* TeSe2 (C2), light: 520, lifetime: 1, gap: G0W0, bands: semilocal: G0W0@r2SCAN, with r2SCAN's spin-orbit correction computed band gap in the cell 1.09 eV
* erbium oxyselenide (P-3m1): HSE06, without spin-orbit coupling (remark: 4f levels left out) computed band gap in the cell 3.10 eV
* In2TeS2 (Cc), light: lamp, lifetime: 1, gap: HSE06, bands: semilocal: HSE06, with r2SCAN's spin-orbit correction computed band gap in the cell 0.98 eV
* ScInTe3 (Cmc21): HSE06, with r2SCAN's spin-orbit correction computed band gap in the cell 0.90 eV
* Sb4SiSe8 (F-43m): HSE06, with r2SCAN's spin-orbit correction computed band gap in the cell 0.97 eV
* ternary skutterudite Ge3Ir2S3 (R-3): HSE06, with r2SCAN's spin-orbit correction computed band gap in the cell 1.58 eV
* Si2BP (I-42d): HSE06, without spin-orbit coupling computed band gap in the cell 0.94 eV
* InMg2CuSe4 (I-42m), light: 638, lifetime: 1, gap: HSE06, bands: semilocal: HSE06, with r2SCAN's spin-orbit correction computed band gap in the cell 1.86 eV
* PbCaTe2 (R-3m), light: 638, lifetime: 1, gap: HSE06, bands: semilocal: HSE06, with r2SCAN's spin-orbit correction computed band gap in the cell 1.11 eV
* ZnAs2 (P21/c): HSE06, with r2SCAN's spin-orbit correction computed band gap in the cell 0.92 eV; vs experiment: band gap 0.9 eV (298 K)
* ZnSiAsP (I212121): HSE06, with r2SCAN's spin-orbit correction computed band gap in the cell 1.76 eV
* ordered Cd0.75Zn0.25Te (I-42m): HSE06, with r2SCAN's spin-orbit correction computed band gap in the cell 1.45 eV